Simulation summary

r2SCAN predicts that Na interstitial at the (111) intrinsic stacking fault in ZnSe (space group F-43m) (defect charge of +1) (remark: not checked against measurements) has a segregation energy (on the lowest site in the fault, negative if bound, from the side of the polar fault on which the guest's energy is lower) of -0.327 eV.
RPBE//rev-vdW-DF2 gives the dissociation of adsorbed CH$_{3}$N(C)CHCN(CH)CH$_{3}$ into adsorbed CH$_{3}$N(C)CHCN(C)CH$_{3}$ and H on Co(0001) (remark: not checked against measurements) a reaction energy (each species adsorbed separately) of -0.29 eV.